Calculations on LaPrMn4Si4 [P4/mmm] with r²SCAN yield a bulk modulus B of 87 GPa.

With r²SCAN, we obtain for hexagonal zirconium(II) oxide [P-62m] a bulk modulus B of 211 GPa.